{"compound": "wolframite-type GaO4Ta", "system": "-0.5% uniaxial strain parallel to [100]", "method": "r2SCAN", "low-frequency dielectric constant": 21.3}
{"compound": "Pb4Hg2SnTe7", "space_group": "R3m", "method": "vdW-DF", "calculated electronic band gap [eV]": 0.00}